Calculated properties

With rev-vdW-DF2, we obtain for the reaction (Cp)* → cyclo[CCHCHCHCH]* + H* on Al-terminated γ-TiAl(110) a C-H distance in the transition state (breaking bond) of 1.56 Å, a magnitude of the transition state's imaginary frequency (rigid slab) of 811 cm-1, a net Bader charge on the adsorbate in the transition state of -1.90 e and a zero-point correction to the forward barrier of -0.21 eV.

Calculations on the conversion of adsorbed CCHCHCCHCHCH2CO and adsorbed oxygen into adsorbed CCHCHCCHCHCHCO and adsorbed OH on Rh(211) with rev-vdW-DF2 yield a C-H distance in the transition state (breaking bond) of 1.39 Å, a H-O distance in the transition state (forming bond) of 1.25 Å, a magnitude of the transition state's imaginary frequency (rigid slab) of 1499 cm-1, a net Bader charge on the adsorbate in the transition state of -1.54 e and a zero-point correction to the forward barrier of -0.17 eV.

Calculations on the surface reaction C2H2_ads → CHC_ads + H_ads on single-crystal Ru(0001) with rev-vdW-DF2 yield a C-H distance in the transition state (breaking bond) of 1.59 Å, a magnitude of the transition state's imaginary frequency (rigid slab) of 917 cm-1, a net Bader charge on the adsorbate in the transition state of -0.71 e and a zero-point correction to the forward barrier of -0.14 eV.

Calculations on CH3C(a) → CH2C(a) + H(a) on the Si-terminated (111) face of TiSi2, Strukturbericht C54 with rev-vdW-DF2 yield a C-H distance in the transition state (breaking bond) of 1.61 Å, a magnitude of the transition state's imaginary frequency (rigid slab) of 881 cm-1, a net Bader charge on the adsorbate in the transition state of -1.87 e and a zero-point correction to the forward barrier of -0.11 eV.

Calculations on cyclo[C(CHC)CHCHCHCH](ads) + O(ads) → cyclo[C(CHC)CCHCHCH](ads) + OH(ads) on Ir(111) with rev-vdW-DF2 (remark: the barrier may be too low, as DFT didn't follow the whole path) yield a C-H distance in the transition state (breaking bond) of 1.49 Å, a H-O distance in the transition state (forming bond) of 1.15 Å, a magnitude of the transition state's imaginary frequency (rigid slab) of 871 cm-1, a net Bader charge on the adsorbate in the transition state of -1.09 e and a zero-point correction to the forward barrier of -0.14 eV.

Calculations on the reaction CH3CH(CH3)NCHCHNC(CH)CH3* → CH3CH(CH3)NCCHNC(CH)CH3* + H* on Al/Co-terminated CoAl(110) with rev-vdW-DF2 (remark: the program warned about an electronic state) yield a C-H distance in the transition state (breaking bond) of 1.46 Å, a magnitude of the transition state's imaginary frequency (rigid slab) of 629 cm-1, a net Bader charge on the adsorbate in the transition state of -2.22 e and a zero-point correction to the forward barrier of -0.12 eV.

With rev-vdW-DF2, we obtain for the reaction HCN* → CN* + H* on Al/Rh-terminated RhAl(110) a C-H distance in the transition state (breaking bond) of 1.38 Å, a magnitude of the transition state's imaginary frequency (rigid slab) of 451 cm-1, a net Bader charge on the adsorbate in the transition state of -0.51 e and a zero-point correction to the forward barrier of -0.15 eV.

With rev-vdW-DF2, we obtain for the surface reaction CH3NH* → CH2NH* + H* on the Si-terminated MnP-type RhSi(011) surface (axes b < a < c) a C-H distance in the transition state (breaking bond) of 1.77 Å, a magnitude of the transition state's imaginary frequency (rigid slab) of 491 cm-1, a net Bader charge on the adsorbate in the transition state of -0.78 e and a zero-point correction to the forward barrier of -0.13 eV.